r2SCAN predicts that 1T-TaSe₂ (#164) has a net magnetization of 0.00 μ_B/atom.
r2SCAN gives CaHf₇S₁₂ (#5) a net magnetization of 0.00 μ_B/atom.